Simulation summary

We ran a learned potential, on a structure that the potential relaxed and DFT didn't on orthorhombic BBa$_{3}$N$_{3}$ (P2$_{1}$2$_{1}$2$_{1}$, No. 19) and found that its MLIP-relaxed volume (no DFT relaxation) is 21.00 Å³ per atom, its energy of formation ΔE$_{f}$ from a machine-learned interatomic potential at the geometry optimized with that potential rather than DFT is -0.915 eV per atom and its MLIP energy above competing phases (MLIP-relaxed structure, no DFT relaxation) is 34 meV per atom.
We ran r²SCAN on YPO4 (P21/c) and found that its ρ$_{calc}$ is 4.49 g/cm3, its formation energy ΔE$_{cp}$ relative to the most competing phases is 37 meV per atom and its E$_{coh}$ per atom is 6.39 eV per atom. When YPO4 (xenotime (zircon type), I41/amd) is measured, the density is 4.307 g/cm³ (299 K, X-ray diffraction).
When tetragonal Ag$_{2}$Te$_{4}$TiZn (I$\bar{4}$2m, No. 121) is calculated with r²SCAN, the net magnetization is 0.0 Bohr magnetons per atom.
We ran r2SCAN+rVV10 on orthorhombic Ga$_{6}$LiSi (Cmc2$_{1}$, No. 36) and found that its formation energy from the elements is -0.1 eV per atom.
When tetragonal silver thiophosphate (I$\bar{4}$2m, No. 121) is calculated with r²SCAN, the formation energy from the elements is -0.3 eV per atom.
We ran r2SCAN+rVV10 on tetragonal Pd$_{2}$RhTh (P4/mmm, No. 123) and found that its ρ$_{calc}$ is 12.80 g/cm3, its formation energy ΔE$_{cp}$ relative to the most competing phases is 5 meV per atom, its E$_{coh}$ per atom is 6.14 eV per atom and its DOS(E$_{F}$) is 0.44 per eV per atom.
When hexagonal N$_{2}$ScZr (P6$_{3}$/mmc, No. 194) is calculated with PBEsol, the formation energy from the elements is -2.0 eV per atom.
We ran r2SCAN+U on monoclinic CaCrO$_{7}$P$_{2}$ (Cc, No. 9) and found that its bulk modulus B$_{0}$ is 98 GPa.